DFT results

formula; symmetry; theory; formation enthalpy [eV per atom]; lab value
CdSb₂O₄; P2/m, no. 10; r2SCAN+D4; -1.4; -
CuCsH₂S₂; P2₁/c, no. 14; r2SCAN+rVV10; -0.5; -
RbSmO2; R-3m; DFT (r2SCAN); -2.9; -
germanium dioxide; Pmmn, no. 59; HSE06+D3; -1.6; GeO2 (phase not stated): formation enthalpy -558 kJ/mol (298 K)
Ruddlesden-Popper Al₂La₂SrO₇; -; DFT (r2SCAN); -3.5; -
BaLiSb; P6₃/mmc, no. 194; r2SCAN+rVV10; -1.1; -
Zn3(AsO4)2; P21/c; DFT (r2SCAN); -1.5; -
Pd₂SrBa₂; R-3m, no. 166; DFT (r2SCAN); -0.5; -
Pb₂Sr₃Tl₂F₁₂; Cm, no. 8; DFT (r2SCAN); -3.2; -
rubidium lead fluoride; Pnma, no. 62; DFT (r2SCAN); -2.7; -
La₆O₁₀; Cm, no. 8; DFT (r2SCAN); -3.4; -
2H-barium manganite; P6₃/mmc, no. 194; r2SCAN+U; -2.5; -